HSE06 hybrid DFT gives tetragonal AuNaF4 (space group P4/mmm, no. 123) a DOS near EF (about ±0.2 eV) of 0.093 states/eV per atom.
r2SCAN meta-GGA predicts that monoclinic ReRh3As4 (space group Pm, no. 6) has a DOS near EF (about ±0.2 eV) of 0.509 states/eV per atom, a GH of 68.17 GPa, a VRH-averaged elastic modulus E of 181.3 GPa, a ν (Hill average) of 0.330, a polycrystalline longitudinal elastic wave velocity vl of 5.053 km s⁻¹ and a transverse elastic wave velocity in the polycrystal of 2.545 km s⁻¹.